r2SCAN+rVV10 predicts that an isolated Mn atom adsorbed on 1L-WS2 at +3% biaxial strain (remark: this method missed its lab check on barriers; may depend on the cell and k-mesh; functionals disagree on its spin) has a hopping diffusion barrier in the easiest direction of 0.270 eV.
hybrid DFT (HSE06) predicts that Ga_In–Ga_In in bixbyite indium sesquioxide (lowest formation energy configuration for each q) (remark: the supercell may bias an open shell's anisotropy; not checked against measurements) has a slope of the formation energy with tensile biaxial strain in the (001) plane (charge +1, Fermi level at the valence band top, minimum over orientations) of 128 meV/%, a slope of the formation energy with tensile biaxial strain in the (001) plane (charge +1, Fermi level at the valence band top, maximum over orientations) of 183 meV/%, a slope of the formation energy with tensile strain under uniaxial stress along [110] (charge +1, Fermi level at the valence band top, minimum over orientations) of 38 meV/% and a slope of the formation energy with tensile strain under uniaxial stress along [110] (charge +1, Fermi level at the valence band top, maximum over orientations) of 76 meV/%.
harmonic transition-state theory on RPBE//rev-vdW-DF2 predicts that Si2H6(ad) → 2 SiH3(ad) on Mo(321) (N(CH3)2 precoverage: 3.6 nm⁻²) (simulation cell of 1.11 nm² in the surface plane) (remark: an adsorbed state may be short-lived; the layer rearranges into a higher form than its reference, and a lower one may exist; getting through the layer probably has a higher barrier; only an estimate, as no saddle converged) has a log10 of the backward rate constant in s⁻¹ (300 °C, per site at unit coverages) of -15.5.
hybrid DFT (HSE06) gives the C_i defect in m-zirconium oxide (net magnetization 1 μB (q = -1), 0 μB (q = -2), metastable geometry for q = -1) (remark: one charge is never the lowest (negative U)) a transition level above valence band (-1/-2) of 3.21 eV and a transition level below conduction band (-1/-2) of 2.08 eV.
HSE06-D3(BJ)//r2SCAN+rVV10 gives the etch step (*O)2Si(OH)2 + HF(g) + H2O(g) → (*O)SiF(OH)2 + *OH + H2O(g) (HF breaking the Si-O back bond, with H2O as the proton's relay) on amorphous SiO2 surface with 4.1 OH nm⁻² (initial first coordination shell of one Si: four O neighbors at 1.60, 1.63, 1.64, 1.64 Å, in-plane cell area 1.45 nm²) (remark: r2SCAN+rVV10 missed its lab check on barriers; one patch of a glass that a learned potential made; one site of one small amorphous model; the surface is metastable, as it has a lower form) an activation barrier (from the adsorbed state) of 1.00 eV, a transition-state energy (relative to the separated reactants) of -0.35 eV and a reverse barrier (from the adsorbed products) of 0.72 eV.
RPBE//rev-vdW-DF2 predicts that the reaction Pt(CH3)3(Cp)* + H* → Pt(CH3)2(Cp)* + CH4* on Pt(111) has an activation barrier from the separately adsorbed reactants of 1.31 eV.
PBEsol on r2SCAN+rVV10 geometries gives a free-standing (100) film of 6 cation layers cut from polar orthorhombic (Pca21) Hf0.5Zr0.5O2 (polar axis c, Hf and Zr in alternate planes, with 2 × (O replaced by NH) on each face per 26 Å² cell) (remark: not checked against measurements; the bare film is only metastable) an energy change from the bare film (per O replaced by NH, taking up NH3 and giving off H2O, negative if favorable) of 0.969 eV.
HISS predicts that interstitial O near the HfO2/GaN(0001) interface (0.3 Å into the GaN from interface 1, the Ga face, (0001), of GaN against HfO2, bonded to 1 Ga + 1 N at charge 0, bonded to 1 Ga + 2 Hf at charge -2, Fermi level at the VBM of GaN, against O2 molecules) (remark: one site in one model; not checked against measurements) has a formation energy (charge 0) of 0.36 eV.
TASK predicts that V_O+NH near the interface of amorphous HfO2 on amorphous In2O3 (distance from interface 1 into the amorphous HfO2: 0.0 Å) (remark: one site in one model; the glass itself may hold the carrier; the passivant doesn't stay bonded at the defect; the defect moves or rebonds away from this site; includes a wider rearrangement of the stack; its depth differs with its charge; the same calculation in HSE06 missed its lab check) has a transition level above valence band of amorphous In2O3 (+5/+3) of 0.77 eV.
B3LYP-D4/C-PCM gives the first transition state in the aqueous cleavage of the Si-O bond of Si(OH)3-OH by water (4 further explicit waters, in pure water, associative path; at this point: Si-O forms and H transfer) a Si-O distance (bond to the leaving group) of 1.693 Å, a magnitude of the imaginary frequency of 326 cm-1, a Si-O distance (forming bond) of 1.865 Å and an angle between the forming bond and the bond to the leaving group of 87 degrees.
PBEsol (partly with r2SCAN force constants) + T-matrix and Boltzmann transport predicts that the Cl_O defect in rutile tin(IV) oxide (defect charge +1, concentration 1e20 cm⁻³, carrier-phonon scattering not included) (remark: the same calculation in r2SCAN missed its lab check on dopants that give free carriers) has a mean phonon-defect scattering rate from the mass change alone (1.5 THz) of 0.024 ns⁻¹, a mean phonon-defect scattering rate from the mass change alone (2 THz) of 0.077 ns⁻¹, a mean phonon-defect scattering rate from the mass change alone (3 THz) of 0.98 ns⁻¹, a mean phonon-defect scattering rate from the mass change alone (4 THz) of 14 ns⁻¹, a mean phonon-defect scattering rate from the mass change alone (6 THz) of 16 ns⁻¹ and a mean phonon-defect scattering rate from the mass change alone (8 THz) of 8.0 ns⁻¹.
LAK on r2SCAN geometries predicts that a Ga atom (with a share of the trapped electrons; neighbours O at 1.82, 1.88 and 1.97 Å; nearest metal Ga at 2.44 Å; 1.87 Å from the defect) at an O vacancy (charge 0; the missing O was bonded to 2 Ga and 1 Zn; nearest metals Ga at 1.6 Å, Ga at 1.9 Å, Zn at 2.6 Å, Ga at 3.0 Å and Ga at 3.1 Å) in amorphous In-Ga-Zn oxide (In:Ga:Zn = 1:2:1) (remark: such values missed their lab check; a learned potential made the glass; the sign means little, as η is near 1) has a quadrupole coupling C_Q of ⁷¹Ga of -22.8 MHz and a field-gradient asymmetry η of 0.85.